## Ba₂Al₃InO₈ (space group P3, no. 143)
DFT (r2SCAN) results
highest phonon frequency at q = 0 for the cell used in the calculation: 963.4 cm-1

## calcium trisulfide (CaS₃) (space group P-42₁m, no. 113)
hybrid DFT (HSE06) results
atomic volume: 20.5 A^3/atom